Calculated properties

PaCsO3 (space group Pm-3m) / r²SCAN, at 300 K with vibrations / volume at 300 K with vibrations by r2SCAN: 17.56 Å³ per atom